First-principles data

Li<sub>8</sub>InO<sub>6</sub> (lithium indium oxide) (R-3, no. 148)
functional: DFT (r2SCAN)
max. atomic moment: 0.15 μB
magnetization: 0.09 T
magnitude of the spin polarization at the Fermi level: 100 %

intermetallic Ta<sub>2</sub>Ni<sub>2</sub>Pt (I4/mmm, no. 139)
functional: DFT (r2SCAN)
crystal density: 15.43 g/cm3
energy relative to the most stable decomposition products: 166 meV atom⁻¹
cohesive energy: 6.49 eV atom⁻¹
electronic DOS g(E<sub>F</sub>): 1.12 per eV per atom